* Be2LiNaSb2 in P-3m1, trigonal: PET-OMAD-S (machine-learned potential) softest optical mode frequency at q = 0 (negative if unstable) 48.55 cm-1